First-principles data

clean Ru(0001), reaction W(CO)5* → W(CO)4* + CO* (further dissociation; following W(CO)6 → W(CO)5* + CO*; the grafted W is bonded to four Ru of the surface), 1.01 nm² cell; r²SCAN+rVV10 (remark: the initial surface has a lower form); zero-point vibrational contribution to the energy of reaction 0.00 eV